Simulation summary

HSE06 ΔSCF on r2SCAN geometries predicts that an In atom (neighbours O at 2.04, 2.07, 2.13 and 2.14 Å; nearest metal Ga at 3.05 Å; 2.18 Å from the defect) at an O vacancy (charge +2; the missing O was bonded to 1 In, 1 Ga and 1 Zn; nearest metals Ga at 1.8 Å, Zn at 1.8 Å, In at 2.2 Å, Zn at 2.8 Å and Zn at 3.3 Å) in amorphous InGaZnO4 of low density (5.53 g/cm³) (remark: not checked against measurements; a learned potential made the glass; without the cell's charged background, about 0.2 eV higher per unit of positive charge) has an In 3d core-level binding energy shift relative to the In average in the defect-free film of 0.78 eV.

LAK ΔSCF on r2SCAN geometries predicts that an In atom (with a share of the trapped electrons; neighbours O at 2.16, 2.18, 2.22 and 2.26 Å; nearest metal In at 2.80 Å; 3.87 Å from the defect) at interstitial H (charge -1; as a hydroxyl; nearest metals In at 2.6 Å, In at 2.7 Å, Zn at 2.8 Å, Ga at 2.8 Å and Zn at 3.2 Å) in amorphous In-Ga-Zn oxide (In:Ga:Zn = 2:1:1) (remark: not checked against measurements; a learned potential made the glass; it may ionize in a larger cell; metals trap two of the electrons, and in HSE06 such forms are almost never as stable as charge +1; without the cell's charged background, about 0.2 eV higher per unit of positive charge) has an In 3d core-level binding energy shift relative to the In average in the defect-free film of -0.74 eV.

r2SCAN ΔSCF predicts that an In atom (neighbours O at 2.06, 2.13, 2.13, 2.23 and 2.51 Å; H at 1.79 Å; nearest metal In at 3.16 Å; 1.79 Å from the defect) at interstitial H (charge -1; as H on metal; nearest metals In at 1.8 Å, In at 1.9 Å, In at 2.8 Å, In at 2.9 Å and In at 3.5 Å) in amorphous In2O3 (remark: not checked against measurements; a learned potential made the glass; usually not the lowest form at this charge; without the cell's charged background, about 0.2 eV higher per unit of positive charge) has an In 3d core-level binding energy shift relative to the In average in the defect-free film of -0.26 eV.

r2SCAN ΔSCF predicts that an In atom (with a share of the trapped electrons; neighbours O at 2.13, 2.22 and 2.32 Å; nearest metal In at 2.77 Å; 4.4 Å from the defect) at interstitial H (charge -1; as a hydroxyl; nearest metals In at 2.5 Å, In at 2.7 Å, Ga at 2.8 Å, In at 2.8 Å and In at 2.9 Å) in amorphous In-Ga-Zn-O (In:Ga:Zn = 2:2:1) (remark: not checked against measurements; a learned potential made the glass; metals trap two of the electrons, and in HSE06 such forms are almost never as stable as charge +1; without the cell's charged background, about 0.2 eV higher per unit of positive charge) has an In 3d core-level binding energy shift relative to the In average in the defect-free film of -0.02 eV.